## tetragonal Ba1 Sn2 Zn2 (I4/mmm)
r²SCAN results
average Bader volume per Ba atom: 27.5 Å³
average Bader volume per Zn atom: 20.3 Å³
average Bader volume per Sn atom: 29.6 Å³

## monoclinic S4 Ti1 V1 (C2/m)
r2SCAN+rVV10 results
average Bader volume per Ti atom: 8.5 Å³
average Bader volume per V atom: 8.8 Å³
average Bader volume per S atom: 23.3 Å³

## La4Ag3Au (Pm)
r²SCAN results
average Bader volume per La atom: 26.1 Å³
average Bader volume per Ag atom: 29.9 Å³
average Bader volume per Au atom: 32.7 Å³

## K2SrV4O12 (P4/nbm)
r²SCAN results
average Bader volume per K atom: 19.7 Å³
average Bader volume per Sr atom: 16.8 Å³
average Bader volume per V atom: 7.8 Å³
average Bader volume per O atom: 17.9 Å³

## CaMg3Si4O12 (C2)
r²SCAN results
average Bader volume per Ca atom: 11.2 Å³
average Bader volume per Mg atom: 4.9 Å³
average Bader volume per Si atom: 2.8 Å³
average Bader volume per O atom: 15.0 Å³

## tetragonal Ag1 Ba1 La2 (P4mm)
r²SCAN results
average Bader volume per Ba atom: 35.8 Å³
average Bader volume per La atom: 40.1 Å³
average Bader volume per Ag atom: 35.2 Å³

## Zn3TeS2 (Cc)
r²SCAN results
average Bader volume per Zn atom: 14.3 Å³
average Bader volume per Te atom: 36.9 Å³
average Bader volume per S atom: 26.9 Å³

## orthorhombic N1 O3 Sr2 Tc1 (Cmcm)
r²SCAN results
average Bader volume per Sr atom: 16.3 Å³
average Bader volume per Tc atom: 9.9 Å³
average Bader volume per O atom: 14.3 Å³
average Bader volume per N atom: 11.4 Å³

## hexagonal Mg1 Nb4 S8 (P63/mmc)
r²SCAN results
average Bader volume per Mg atom: 5.7 Å³
average Bader volume per Nb atom: 13.0 Å³
average Bader volume per S atom: 24.2 Å³

## Mg2Ru7O18 (P-1)
r²SCAN results
average Bader volume per Mg atom: 6.2 Å³
average Bader volume per Ru atom: 10.3 Å³
average Bader volume per O atom: 12.5 Å³

## cubic C1 Rh6 Y2 (Fm-3m)
r²SCAN results
average Bader volume per Y atom: 12.6 Å³
average Bader volume per Rh atom: 17.0 Å³
average Bader volume per C atom: 7.4 Å³

## triclinic Mo1 O6 Si1 V2 (P1)
r2SCAN+U results
average Bader volume per V atom: 8.6 Å³
average Bader volume per Mo atom: 12.2 Å³
average Bader volume per Si atom: 2.6 Å³
average Bader volume per O atom: 11.3 Å³

## monoclinic C3 Mn2 Mo4 Zn3 (C2/c)
r²SCAN results
average Bader volume per Mo atom: 14.0 Å³
average Bader volume per Mn atom: 10.7 Å³
average Bader volume per Zn atom: 15.6 Å³
average Bader volume per C atom: 9.3 Å³

## orthorhombic Mo5 Ta6 W1 (Immm)
r²SCAN results
average Bader volume per Ta atom: 15.3 Å³
average Bader volume per W atom: 19.4 Å³
average Bader volume per Mo atom: 17.6 Å³

## monoclinic Ir2 Se5 Sn1 (P2/m)
r2SCAN+rVV10 results
average Bader volume per Sn atom: 20.1 Å³
average Bader volume per Ir atom: 18.0 Å³
average Bader volume per Se atom: 24.4 Å³

## tetragonal Ag2 Fe2 O5 S2 Sr3 (I4/mmm)
r²SCAN results
average Bader volume per Ag atom: 17.7 Å³
average Bader volume per Sr atom: 16.5 Å³
average Bader volume per Fe atom: 8.3 Å³
average Bader volume per O atom: 13.2 Å³
average Bader volume per S atom: 24.4 Å³

## Ba2MnZrS6 (P21/c)
r²SCAN results
average Bader volume per Ba atom: 25.5 Å³
average Bader volume per Mn atom: 9.3 Å³
average Bader volume per Zr atom: 12.4 Å³
average Bader volume per S atom: 26.4 Å³

## triclinic C4H8BF4N5 (P-1)
r2SCAN+rVV10 results
average Bader volume per C atom: 6.1 Å³
average Bader volume per H atom: 4.1 Å³
average Bader volume per B atom: 1.0 Å³
average Bader volume per N atom: 15.6 Å³
average Bader volume per F atom: 15.8 Å³

## tetragonal Br4 Cs1 Ge1 Tl1 (I4mm)
r2SCAN+rVV10 results
average Bader volume per Cs atom: 39.1 Å³
average Bader volume per Tl atom: 35.3 Å³
average Bader volume per Ge atom: 16.8 Å³
average Bader volume per Br atom: 38.6 Å³

## tetragonal Al2 Ba2 F11 K1 (I4/mmm)
r²SCAN results
average Bader volume per K atom: 22.3 Å³
average Bader volume per Ba atom: 22.1 Å³
average Bader volume per Al atom: 3.0 Å³
average Bader volume per F atom: 14.9 Å³

## orthorhombic Cr1 Nb6 Ru5 (Cmmm)
r²SCAN results
average Bader volume per Nb atom: 13.6 Å³
average Bader volume per Cr atom: 13.0 Å³
average Bader volume per Ru atom: 18.4 Å³

## Re3S4Br (P21/c)
r²SCAN results
average Bader volume per Re atom: 13.5 Å³
average Bader volume per S atom: 26.2 Å³
average Bader volume per Br atom: 35.6 Å³

## ZrMoGe (Pnma)
r²SCAN results
average Bader volume per Zr atom: 14.6 Å³
average Bader volume per Mo atom: 18.3 Å³
average Bader volume per Ge atom: 19.5 Å³

## trigonal C1 P1 Sb2 Zr4 (P-3m1)
r²SCAN results
average Bader volume per Zr atom: 14.3 Å³
average Bader volume per C atom: 17.1 Å³
average Bader volume per Sb atom: 30.1 Å³
average Bader volume per P atom: 22.6 Å³